First-principles data

Formula & Space group & System & Functional & Result \\
\hline
Cs2CdPb & Cmcm & - & SG4 & elastic Debye temperature 88.77 K \\
cerium ruthenium aluminum carbide (Ce$_{2}$Ru$_{2}$Al$_{2}$C) & C2/m, monoclinic & uniaxially strained by -1% along [100] & SevenNet-0 (machine-learned potential) & energy relative to the unstrained cell 0.435 meV/atom; uniaxial stress, positive in tension -0.726 GPa \\